Simulation summary

compound  space group  system  functional  remark  isotropic ⁶⁷Zn hyperfine coupling a [MHz]  axial ⁶⁷Zn hyperfine coupling b (A∥ = a + 2b) [MHz]
GaInO₄Zn  P2/m  iridium replacing gallium (IrGa), Ga and Zn ordered in rows, charge 0, spin 1, about Cs symmetry, nucleus: Zn with 4 O at 1.96 to 2.00 Å, 3.44 Å from the atom with the most spin, mean of 2 alike  DD-PBE0 on HSE06 geometries  the isotropic part lacks core polarization  3.31  0.48
OZn  -  magnesium replacing zinc neighboring silver replacing zinc (MgZn–AgZn), charge +1, spin 1, about C1 symmetry, nucleus: Zn with 4 O at 1.95 to 2.02 Å, 3.41 Å from the atom with the most spin  PBEsol on HSE06 geometries  the isotropic part lacks core polarization  -3.94  -0.70